Simulation summary

Formula & Space group & System & Functional & Remark & Result \\
\hline
TaF$_{5}$ + HI → TaF$_{4}$I + HF (gas-phase protonolysis) & - & - & transition-state theory with Eckart tunneling on r²SCAN-D4//ωB97X-D3(BJ) & the same calculation in ωB97M-V missed its lab check on rates & log₁₀[k$_{∞}$(100 °C)/(cm³ molec⁻¹ s⁻¹)] -17.2; log₁₀[k$_{∞}$(200 °C)/(cm³ molec⁻¹ s⁻¹)] -16.3; log₁₀[k$_{∞}$(300 °C)/(cm³ molec⁻¹ s⁻¹)] -15.7; log₁₀[k$_{∞}$(400 °C)/(cm³ molec⁻¹ s⁻¹)] -15.2 \\
Ga$_{7}$Rb & R$\bar{3}$m, no. 166 & r2SCAN-optimized geometry & r²SCAN + SOC & - & ρλ along the a axis at constant λ 35.5 ×10⁻¹⁶ Ω m²; product of bulk resistivity and electron mean free path for current along c, with constant mean free path 237 ×10⁻¹⁶ Ω m²; ρλ product (constant mean free path, from the direction-averaged conductivity) 49.5 ×10⁻¹⁶ Ω m² \\
a-HfO$_{2}$ with an OH site density of 6.7 sites/nm² & - & reaction [C6H6N]* + Hf(MeCp)2Me2 → Me* + [C6H6N]Hf(MeCp)2Me (Hf(MeCp)2Me2 = dimethylbis(methylcyclopentadienyl)hafnium) at a full inhibitor layer of aniline (bound by aniline + OH* → C6H6N* + H2O; 4.2 per nm²), 1.19 nm² supercell & ωB97M-V//r²SCAN+rVV10 & not checked against measurements; a higher saddle may lie on the way; crowded by its periodic images; from a constrained structure, not a true saddle; one patch of a glass that a learned potential made & activation energy from the adsorbed state 2.10 eV \\
3C-SiC & F$\bar{4}$3m, no. 216 & $\mathrm{Ga_{C}}$, charge -1, defect conc. 1E20 cm-3, w/o free-carrier scattering & r²SCAN + T-matrix and Boltzmann transport & this method missed its lab check on dopants that give free carriers; the defect's scattering is probably a little low & mean phonon relaxation rate due to defect scattering at 2 THz 0.51 ns⁻¹; mean phonon relaxation rate due to defect scattering at 3 THz 4.3 ns⁻¹; mean phonon relaxation rate due to defect scattering at 4 THz 42 ns⁻¹; mean phonon relaxation rate due to defect scattering at 6 THz 180 ns⁻¹; mean phonon relaxation rate due to defect scattering at 8 THz 130 ns⁻¹; mean phonon relaxation rate due to defect scattering at 12 THz 120 ns⁻¹ \\
Σ21 (111) twist grain boundary in fcc Al & - & - & PBEsol & the same calculation in r2SCAN missed its lab check & grain boundary energy 0.255 J/m2 \\
a-Al$_{2}$O$_{3}$ with an OH site density of 7.2 sites/nm² & - & reaction MoCl5 → MoCl4* + Cl* at a full inhibitor layer of methanesulfonic acid (bound by MeSO3H + OH* → CH3SO3* + H2O; 3.6 per nm²), 1.11 nm² supercell & optB88-vdW//r²SCAN+rVV10 & not checked against measurements; a surface atom is drawn up, over an unknown barrier; one patch of a glass that a learned potential made; the slab has a lower form & ΔE$_{r}$ for forming the adsorbed products from the non-interacting reactants -0.14 eV \\
Al(CH$_{3}$CH(CH$_{2}$)CH$_{3}$)F_ads → Al(CH$_{3}$CH(CH$_{2}$)CH$_{3}$)_ads + F_ads on Al$_{3}$Ti(110) (Al termination) & - & - & optB88-vdW//rev-vdW-DF2 & the same calculation in rev-vdW-DF2 missed its lab check & barrier height from the adsorbed reactant to the transition state 0.52 eV \\
diamond cubic Si & Fd$\bar{3}$m, no. 227 & $\mathrm{Zr_{i}}$, charge +2, spin 1, about C3v symmetry, nucleus: Zr with 10 Si at 2.52 to 2.85 Å, part of the defect and with the most spin & HSE06 & not checked against measurements & quadrupole interaction constant eQV_zz/h for zirconium-91 -11.9 MHz; nuclear quadrupole coupling asymmetry η 0.00 \\
c-In$_{2}$O$_{3}$ & - & $\mathrm{F_{i}}$-$\mathrm{H_{i}}$, charge +1, spin 1/2, about C1 symmetry, nucleus: O with 4 In at 2.09 to 2.40 Å, 2.45 Å from the atom with the most spin & HSE06 & the defect's images may have set the spin's place & integrated p spin density inside the atomic PAW sphere 0.364 electrons \\
AlN(0001) surface (3/4 ML NH$_{2}$ + 1/4 ML NH$_{3}$ atop Al) bearing N-MoO$_{2}$Cl* formed from N-H* and MoO$_{2}$Cl$_{2}$ with release of HCl & - & H2 adsorbed, 1.00 nm² supercell & ωB97M-V//r²SCAN+rVV10 & not checked against measurements; the polar slab has an unscreened field; the precursor's own reaction is doubtful; the reference surface relaxed to a lower form & ΔE$_{ads}$ for the molecularly adsorbed state (negative = stable) -0.11 eV \\
the gas-phase dissociation SnMe2(OH)2 → SnMe2(OH) + OH & - & - & B2GP-PLYP-D3(BJ)//ωB97X-D3(BJ) & not checked against measurements & 0 K bond dissociation energy 4.04 eV \\
gas-phase CH$_{3}$⁺ formation via e⁻ + HNiPr$_{2}$ → CH$_{3}$CHNHCH(CH$_{3}$)$_{2}$ + CH$_{3}$⁺ + 2e⁻ & - & parent molecule: diisopropylamine & PBE0-D3(BJ)//ωB97X-D3(BJ) & - & thermochemical onset at 0 K 13.24 eV \\
reaction Ru(dmpd)2* → Ru(CH3C(CH)CHC(CH2)CH3)(dmpd)* + H* on Ru(0001) precovered with 5.0 H per nm² & - & 1.59 nm² cell, dmpd: 2,4-dimethylpentadienyl & rev-vdW-DF2 & this method missed its lab check on clean surfaces' barriers; the search may have missed a lower arrangement of the layer; the barrier may be too low, as DFT didn't follow the whole path; any barrier to entering the layer is left out; no saddle, as the path falls straight to the products; the top lies below the separated reactants or products & energy of the highest point on the proposed path relative to the gas-phase reactant -0.92 eV \\
amorphous oxide of In and Ga in the atomic ratio 1:5 & - & O atom (bonded to 2 Ga; to 3 Ga without the defect; 2.82 Å from the defect) at interstitial H (charge -1; as a hydroxyl; nearest metals Ga at 2.5 Å, In at 2.6 Å, Ga at 2.7 Å, Ga at 3.0 Å and Ga at 3.1 Å) & HSE06 on r²SCAN geometries & such values missed their lab check; a learned potential made the glass; metals trap two of the electrons, and in HSE06 such forms are almost never as stable as charge +1 & C_Q(¹⁷O) -5.22 MHz \\
bare Mo(110) surface & - & reaction SiH3(NiPr2) → SiH2(NiPr2)* + H* (SiH3(NiPr2) = (diisopropylamino)silane) at a full inhibitor layer of aniline (bound by aniline → C6H6N* + ½ H2; 2.6 per nm²), less one molecule per cell,, 1.54 nm² supercell & rev-vdW-DF2//r²SCAN+rVV10 & not checked against measurements; other bonds change too & ΔE$_{r}$ for forming the adsorbed products from the non-interacting reactants -3.78 eV \\
α-quartz SiO$_{2}$(0001) with a surface F density of 9.7 nm⁻² & - & etch step (*O)2SiF2 + H2O(g) → (*O)SiF2(OH) + *OH (H2O breaking the Si-O back bond), 1.44 nm² surface cell & HSE06-D3(BJ)//r²SCAN+rVV10 & one edge is a state of the slab's back & calculated band gap of the thin slab before the reaction step, including surface states 7.75 eV; slab HOMO energy vs. vacuum before the reaction step -10.33 eV; vacuum-referenced lowest unoccupied eigenvalue of the slab prior to the step -2.58 eV; calculated HOMO–LUMO gap of the thin slab at the transition state, including surface states 7.71 eV; calculated gap between the highest occupied and lowest unoccupied levels of the thin slab with adsorbed products, including surface states 7.68 eV \\